Q: What does DFT (r2SCAN) give for Ni<sub>3</sub>Sn (001) [Pmmn, #59] (film thickness 9.0 Å)?
A: The surface energy is 1.44 J/m².

Q: What does MS0 give for the (0001) surface of hcp Sn [P63/mmc] (10.7 Å film)?
A: The theoretical band gap is 0.00 eV.
Experimentally, bulk Sn (α (gray tin), Fd-3m) has a band gap of 0.0 eV (zero-gap).

Task: estimate the hybrid DFT (HSE06) result for a neutral interstitial nitrogen atom (N<sub>i</sub>) in Mg<sub>8</sub>In [I4/mmm, #139] (supercell size: 27 atoms).
Answer: density of states within about 0.4 eV of the Fermi level 0.352 states/eV per atom

Task: estimate the DFT (r2SCAN) result for a neutral germanium vacancy (V<sub>Ge</sub>) in SnGe<sub>2</sub>Si<sub>5</sub> [I-42m, #121] (32-atom supercell, referenced to the pure elements).
Answer: defect formation energy 3.76 eV

Task: estimate the DFT (PBEsol) result for a lithium dopant on a silver site (Li<sub>Ag</sub>) (site 2 of 3) in Ag<sub>5</sub>Cu<sub>3</sub> [P4/mmm, #123] (sublattice concentration 1/20).
Answer: substitution energy -0.44 eV

Task: estimate the DFT (r2SCAN) result for LiLaSn<sub>2</sub> (001) [Cmcm, #63] (film thickness 11.3 Å).
Answer: surface energy 0.68 J/m²

Task: estimate the MACE-MPA-0 (machine-learned potential) result for Ti6InSb2 [P-62m].
Answer: volume 18.9 Å³ per atom

Task: estimate the r²SCAN+SOC result for HfRuPdGa [I-4m2, #119].
Answer: density of states within about 0.4 eV of the Fermi level 0.293 states/eV per atom